rev-vdW-DF2 gives the band of the O-H stretch of OH bonded to Hf (one mode per cell) at the reacting site after the step Hf-O-H* + TiCl4 → Hf-O-TiCl3* + HCl (earlier: HfCl4 binds at O-H and loses Cl as HCl, then H2O replaces the grafted group's Cl with OH, releasing HCl (three times)) on α-cristobalite SiO2(101) with 4.9 single silanols per nm² (1.6 nm² cell) (remark: not checked against measurements; the product may have lower forms) an infrared intensity (per cell, field normal to the surface) of 30 km/mol. r2SCAN+rVV10 predicts that the band of the Si-H stretch of SiH bonded to Ge and two Si (one mode per cell) at the reacting site after the step SiH2Cl2(g) → SiH2Cl* + Cl* (at two bonded surface atoms (bare Si and bare Ge)) on Si(110) surface with all other sites capped by H (1.3 nm² cell) (remark: not checked against measurements; the product may have lower forms) has an infrared intensity (per cell, field normal to the surface) of 4.7 km/mol. DFT (PBEsol) gives the band of the symmetric N-H stretch of weakly hydrogen-bonded NH2 bonded to Si (one mode per cell) at the reacting site after the step N-H* + Hf(NEtMe)4 → N-Hf(NEtMe)3* + HNEtMe on β-Si$_{3}$N$_{4}$(0001) with surface densities of 6.0 nm⁻² for NH$_{2}$ and 6.0 nm⁻² for NH (1.5 nm² cell) (remark: not checked against measurements; the product may have lower forms) an infrared intensity (per cell, field normal to the surface) of 5.6 km/mol. r2SCAN+rVV10 predicts that the band of the O-H stretch of weakly hydrogen-bonded OH bonded to three La (the higher in wavenumber of 2 such; one mode per cell) at the reacting site before the step O-H* + O-HfCl3* → (O)2HfCl2* + HCl (earlier: HfCl4 binds at O-H and loses Cl as HCl) on hydroxylated hexagonal La$_{2}$O$_{3}$(0001) at a coverage of 10.0 OH per nm² (1.2 nm² cell) (remark: not checked against measurements; one of several forms of this termination) has an infrared intensity (per cell, field normal to the surface) of 22 km/mol.